bare W(110), reaction SiH2I2 → SiH2I* + I* at a full inhibitor layer of aniline (bound by aniline → C6H6N* + ½ H2; 2.0 per nm²), less one molecule per cell,, 1.48 nm² cell, gas at 10 Pa | transition-state theory on optB88-vdW//r2SCAN+rVV10 (remark: not checked against measurements; an upper limit; with estimated vibrations) | decadic logarithm of the reaction probability per incident molecule at 400 °C: 0.0
a-InGaZnO$_{4}$ at a low density of 5.24 g/cm³, Ga atom (bonded to 4 O at 1.83 to 1.89 Å), quenched sample no. 6, free of defects | HSE06 on r2SCAN geometries (remark: such values missed their lab check; a learned potential made the glass) | C_Q (e²qQ/h) of ⁷¹Ga: -19.0 MHz
alpha-Al2O3 [R-3c], interstitial O, charge +2, spin 1, about C1 symmetry, nucleus: Al with 6 O at 1.77 to 1.94 Å, 1.87 Å from the atom with the most spin | r2SCAN on HSE06 geometries (remark: a lower, rearranged state exists; the ground state is unsure; the sign means little, as η is near 1) | quadrupole coupling constant C$_{Q}$(²⁷Al): 4.81 MHz
β-Ga2O3 [C2/m], interstitial O next to interstitial O, charge -1, spin 1/2, about Ci symmetry, nucleus: Ga with 6 O at 1.94 to 2.11 Å, 4.26 Å from the atom with the most spin, mean of 2 alike | DD-PBE0 on HSE06 geometries (remark: this charge is never the stable one; the isotropic part lacks core polarization) | ⁶⁹Ga isotropic hyperfine coupling: 3.98 MHz | Ga-69 dipolar hyperfine constant A$_{dip}$ (A∥ = A$_{iso}$ + 2A_dip): 1.32 MHz
3C-SiC [F-43m], Re on C's site | r2SCAN | minimum Re–Si interatomic distance in charge state 0: 2.18 Å | Re off-site displacement, q = 0: 1.01 Å
bare ruthenium(0001), reaction Ru(tmm)(CO)3 → Ru(tmm)(CO)2* + CO* (Ru(tmm)(CO)3 = tricarbonyl(trimethylenemethane)ruthenium) at a full inhibitor layer of methanethiol (bound by MeSH → CH3S* + ½ H2; 6.3 per nm²), less one molecule per cell,, in-plane cell area 1.57 nm² | r2SCAN+rVV10 (remark: the inhibitors move aside, over an unknown barrier) | shorter of the two reacting Ru-C distances at the TS: 1.94 Å | longer active Ru-C distance in the transition state: 2.53 Å | reacting Ru–Ru distance in the transition state: 2.77 Å
amorphous oxide with a metal composition of In:Ga:Zn = 2:1:1, In atom (neighbours O at 2.05, 2.07, 2.10, 2.10 and 2.34 Å; nearest metal Ga at 3.12 Å; 5.44 Å from the defect) at an O vacancy (charge +1; the missing O was bonded to 3 In and 1 Zn; nearest metals Zn at 1.9 Å, In at 2.0 Å, In at 2.4 Å, In at 2.7 Å and Zn at 3.5 Å) | HSE06 on r2SCAN geometries (remark: not checked against measurements; a learned potential made the glass; this method's Ga and In couplings were 30 to 70% too small in two measured radicals; the isotropic part lacks core polarization; this form is never the stable one in HSE06) | ¹¹⁵In isotropic hyperfine coupling constant: 47.2 MHz | ¹¹⁵In HFCC (smallest-magnitude principal component): 45.4 MHz | ¹¹⁵In A-tensor principal value (middle by absolute value): 45.6 MHz | ¹¹⁵In hyperfine interaction along the principal axis of strongest coupling: 50.6 MHz
OH-terminated wz-CoO(0001), 5.7 bridge-bonded OH per nm², a model for cobalt's native oxide, reaction [C4H9S]* + MoCl5 → Cl* + [C4H9S]MoCl4 at a full inhibitor layer of butanethiol (bound by BuSH + OH* → C4H9S* + H2O; 5.7 per nm²), A = 1.40 nm², P = 10 Pa | transition-state theory on rev-vdW-DF2//r2SCAN+rVV10 (remark: not checked against measurements; a higher saddle may lie on the way; from a constrained structure, not a true saddle; in the adsorbed product the ligand only bridges to the surface; its electronic state is in doubt; other bonds change too; the separated products may be too high; this method nearly closes the oxide's gap; with estimated vibrations) | lg(r$_{net}$ / s⁻¹) per site, competing pathways excluded, T = 250 °C: -16.6 | lg(r$_{net}$ / s⁻¹) per site, competing pathways excluded, T = 400 °C: -13.0 | lg(r$_{net}$ / s⁻¹) per site, competing pathways excluded, T = 550 °C: -10.7
zinc-blende SiGe [F-43m], vacancy–fluorine complex (V$_\text{Ge}$–F$_\text{i}$), ordered alloy, total magnetic moment 0 μB for q = +1 and 1 μB for q = 0 | HISS (remark: the same atoms are lower as another defect; one charge is never the lowest (negative U); such barriers missed their lab check, and real ones can be far lower) | Marcus barrier height for hole trapping at the defect with charge 0: 0.00 eV
amorphous Ga-Zn oxide (Ga:Zn = 1:2), O atom (bonded to 4 Zn; 3.80 Å from the defect) at interstitial H (charge -1; as a hydroxyl; nearest metals Zn at 2.4 Å, Ga at 2.5 Å, Zn at 2.5 Å, Zn at 2.5 Å and Ga at 3.0 Å) | r2SCAN (remark: such values missed their lab check; a learned potential made the glass; metals trap two of the electrons, and in HSE06 such forms are almost never as stable as charge +1) | ¹⁷O NMR quadrupolar coupling parameter C_Q: 1.81 MHz | electric-field-gradient (EFG) asymmetry η: 0.78
amorphous SiO2 with 4.1 OH per nm², reaction O-SiCl3* + H2O → O-SiCl2(OH)* + HCl (co-reactant's ligand exchange; following O-H* + SiCl4 → O-SiCl3* + HCl; the grafted Si is bonded to one O of the surface), 1.45 nm² cell | transition-state theory on HSE06-D3(BJ)//r2SCAN+rVV10 (remark: r2SCAN+rVV10 missed its lab check on barriers; a higher saddle may lie on the way; one patch of a glass that a learned potential made) | base-10 logarithm of the rate constant (s⁻¹) at 300 °C, with the adsorbed state as the initial state: 3.6 | base-10 logarithm of the rate constant (s⁻¹) at 400 °C, with the adsorbed state as the initial state: 4.6
loss of one H atom from adsorbed HCOOH to the Ir(111) surface, leaving HCOO* and H*, at a fluorine precoverage of 11.6 atoms per nm², slab cell with a surface area of 1.03 nm² | RPBE//rev-vdW-DF2 (remark: the barrier may be too high, as the path starts above the reactants' lowest state; any barrier to entering the layer is left out) | E$_{TS}$ − E(gas-phase reactant): 0.45 eV
amorphous silicon nitride with excess silicon and 13 at.% incorporated H (SiN:H, simulated as Si$_{52}$N$_{56}$H$_{16}$), reaction Si-Si + HF → Si-F + H-Si of one molecule with one Si-Si bond, for a typical Si–Si bond of 2.33 Å, with 3 N and 1 Si neighbors on the attacked atom and 2 N and 2 Si on the leaving atom, whose other bonds make angles of 102°, 111° and 134° with this bond | r2SCAN+rVV10 (remark: the glass is a bond-switching model; other bonds change too) | change in zero-point energy from the isolated gas molecule and empty glass to the transition state: -0.03 eV
gaseous Rh(Me-amd)(C2H4)2, name: (N,N'-dimethylacetamidinato)bis(ethylene)rhodium | PBE0-D3(BJ)//ωB97X-D3(BJ) (remark: not checked against measurements) | vertical ionization energy: 6.99 eV | adiabatic ionization potential: 6.56 eV | AEA: 0.18 eV | VDE of the anion: 2.19 eV
amorphous oxide with a metal composition of In:Ga:Zn = 1:3:2, Zn atom (neighbours O at 1.94, 1.95 and 2.14 Å; H at 1.67 Å; nearest metal Ga at 3.02 Å; 1.67 Å from the defect) at an O vacancy holding one H (charge +1; as H on metal; the missing O was bonded to 1 In, 1 Ga and 2 Zn; nearest metals Ga at 1.8 Å, Zn at 1.9 Å, In at 2.4 Å, Zn at 2.6 Å and Ga at 3.6 Å) | r2SCAN (remark: such values missed their lab check; a learned potential made the glass) | C_Q (e²qQ/h) of ⁶⁷Zn: -17.9 MHz | electric-field-gradient (EFG) asymmetry η: 0.88
rutile stannic oxide, substitutional manganese on the tin site (Mn$_\text{Sn}$) | DD-RSH-CAM | minimum Mn–O interatomic distance in charge state -1: 1.96 Å | Mn off-site displacement, q = -1: 0.00 Å